Crystal & Space group & Method & Calculated band gap [eV] \\
\hline
pyrochlore Ca$_2$Ta$_2$O$_7$ & - & G0W0 with spin-orbit coupling & 4.63 \\
MgBe$_2$S$_3$ & Cmc2$_1$ & HSEsol & 4.88 \\
AlTe & R3m & HSE06 & 1.46 \\
CeTa$_3$S$_6$ & P6$_3$22 & HSE06 & 1.13 \\
K2Sn2O3 & Pmmn & HSE06 & 1.76 \\
BeAl$_2$SiN$_4$ & I$\bar{4}$2m & DD-r2SCANH & 5.71 \\
MgTe$_9$ & C2 & r2SCAN+rVV10 & 0.45 \\
SrPbS$_2$ & P4/mmm & HSE06 & 1.34 \\